At the r2SCAN+rVV10 level, a free-standing (011) film of 8 cation layers cut from monoclinic (P21/c) Hf0.5Zr0.5O2 (Hf and Zr in alternate planes, at +3% biaxial strain, bare) (remark: not checked against measurements) shows a ⟨d_bond⟩ in cation layer 7 from the higher-E_vac face of 2.136 Å and a ⟨d_bond⟩ in cation layer 8 from the higher-E_vac face of 2.068 Å.